First-principles data

[DFT (PBEsol)] intermetallic Mg4In4Sn in I4/mmm, no. 139, neutral antisite In on the Mg sublattice (In_Mg), 27-atom cell: average DOS within approximately ±0.4 eV of the Fermi level = 0.406 states/eV per atom